First-principles data

Crystal  Space group  Method  Result
tetragonal Bi$_2$Cd  I4$_1$22, #98  r2SCAN+rVV10  mean Bader charge (Cd) 0.30 e; mean Bader charge (Bi) -0.15 e
orthorhombic La$_2$NiSi$_3$  Fmmm, #69  r2SCAN meta-GGA  mean Bader charge (La) 1.48 e; mean Bader charge (Ni) -0.78 e; mean Bader charge (Si) -0.73 e